DFT results

Calculations on an O vacancy (charge +1; the missing O was bonded to 1 In, 1 Ga and 1 Zn; nearest metals Zn at 1.7 Å, Ga at 2.1 Å, In at 2.5 Å, Ga at 3.2 Å and Ga at 3.5 Å) in amorphous InGaZnO4 (cooled at 270 K/ps) with HSE (remark: not checked against measurements; a learned potential made the glass) yield an excess energy over the mean of the next higher and next lower charge states (positive means never the ground state) of 0.89 eV.